First-principles data

Task: estimate the r2SCAN result for PdAg₃Au₂ (P6/mmm).
Answer: average QTAIM atomic volume of Pd 16.5 Å3, average QTAIM atomic volume of Ag 16.0 Å3 and average QTAIM atomic volume of Au 19.3 Å3